CoYSi<sub>2</sub> (space group Cmcm), single-crystalline, (101) top surface, in-plane current with I ⟂ [10-1], specularity parameter p = 0 at all surfaces by r2SCAN + a Boltzmann size-effect model (remark: not checked against measurements; its bulk resistivity comes from a calculation that missed its lab check) → ρ(295 K) of a square wire, w = h = 5 nm 162 micro-ohm cm, ρ(295 K) of a square wire, w = h = 10 nm 116 micro-ohm cm, ρ(295 K) of a square wire, w = h = 20 nm 94.0 micro-ohm cm